At the r²SCAN level, W at the Σ5 (310)[001] symmetric tilt grain boundary in fcc Rh (one solute atom per 0.91 nm²) (remark: this method missed its lab check) shows an E$_{seg}$ at the most favorable segregation site, relative to a substitutional site in bulk Rh (negative if bound) of -0.23 eV.